Simulation summary

formula & space group & case & method & remark & result \\
\hline
AlCuPd2(100) surface & I4/mmm & 10.0 Å film & vdW-DF2 & doubtful: it includes the strain energy of another functional's geometry & surface energy per unit area 1.12 J m⁻² \\
TiZr2GeO8(100) surface & Imm2 & 9.9 Å film & MVS & - & ionization energy 7.25 eV \\